trigonal CsAgCeBr6 (space group P-31c, no. 163) / r2SCAN+rVV10 / ⟨V_Bader⟩(Cs) 39.2 Å³ / ⟨V_Bader⟩(Ag) 19.6 Å³ / ⟨V_Bader⟩(Ce) 18.8 Å³ / ⟨V_Bader⟩(Br) 39.7 Å³
tetragonal Ti3TaRh2 (space group P4/mmm, no. 123) / DFT-r2SCAN / plasma frequency 4.26 eV / r.m.s. Fermi speed 4.06 ×10⁵ m/s / ρ_0λ product 11.7 ×10⁻¹⁶ Ω m² / ħω_p,min 2.17 eV / maximum Drude plasma frequency 4.98 eV / product of bulk resistivity and mean free path (ρ_0λ) along the optimal axis 8.65 ×10⁻¹⁶ Ω m²
MgHfPdAg (space group F-43m) / DFT-r2SCAN / Hf 5d projected DOS at the Fermi level (states/eV per Hf atom) 1.37 / Pd 4d projected DOS at the Fermi level (states/eV per Pd atom) 0.22 / Ag 4d projected DOS at the Fermi level (states/eV per Ag atom) 0.094
cubic perovskite BaPbO3 / DFT-r2SCAN / ⟨V_Bader⟩(Ba) 23.7 Å³ / ⟨V_Bader⟩(Pb) 12.9 Å³ / ⟨V_Bader⟩(O) 14.2 Å³
rhombohedral C18H6Ca3O12 (space group R-3, no. 148) / r2SCAN+rVV10 / average electron effective mass 9.30 mₑ
La2MgPt4Si3 (space group P-4m2) / DFT-r2SCAN / shear modulus 41.4 GPa / E 113 GPa / ν 0.36 / density 10.3 g/cc / K 136 GPa / universal anisotropy index A^U 1.5
CrAu4Zn3 (space group R-3m) / DFT-r2SCAN / formation enthalpy -0.18 eV per atom
hexagonal TlMo3Se3 (space group P6_3/m, no. 176) / r2SCAN+rVV10 / mean atoms-in-molecules (AIM) charge on Tl 0.61 e / mean atoms-in-molecules (AIM) charge on Mo 0.64 e / mean atoms-in-molecules (AIM) charge on Se -0.85 e
hexagonal RbGdSe2 (space group P6_3/mmc, no. 194) / r2SCAN+rVV10 / formation enthalpy -2.01 eV per atom
tetragonal Ni3Ir (space group I4/mmm, no. 139) / DFT-r2SCAN / magnetization M 0.76 μB/atom
C22H20CuN4O6 (space group P-1) / r2SCAN+rVV10 / energy above the ground-state hull 260 meV per atom / E_coh 5.04 eV per atom / density 1.68 g/cc
monoclinic NdAsO4 (space group P2_1/c, no. 14) / r2SCAN shifted to the HSE06 gap / refractive index at 589 nm for light polarized along b 1.85 / refractive index (589 nm, nearly ⊥ ab plane) 1.86 / refractive index at 589 nm for light polarized at 6° to a 1.91
GdYI6 (space group C2) / DFT-HSE06 / calculated E_g (direct) 3.39 eV / calculated band-gap energy (incl. SOC) 2.90 eV
AgBi2IrO8 (space group Cmmm) / DFT-r2SCAN / plasma frequency 1.54 eV / r.m.s. Fermi speed 3.14 ×10⁵ m/s / ρ_0λ product 69.7 ×10⁻¹⁶ Ω m² / ħω_p,min 1.47 eV / maximum Drude plasma frequency 1.62 eV / product of bulk resistivity and mean free path (ρ_0λ) along the optimal axis 64.6 ×10⁻¹⁶ Ω m²
Co2ZnC (space group R-3m) / DFT-r2SCAN / bulk resistivity times mean free path along the axis where the product is largest 38.4 ×10⁻¹⁶ Ω m²
monoclinic Ce2NiS4 (space group P2_1/m, no. 11) / DFT-r2SCAN / Ce 5d projected DOS at the Fermi level (states/eV per Ce atom) 0.052 / Ce 4f projected DOS at the Fermi level (states/eV per Ce atom) 2.01 / Ni 3d projected DOS at the Fermi level (states/eV per Ni atom) 0.45 / S 3p projected DOS at the Fermi level (states/eV per S atom) 0.092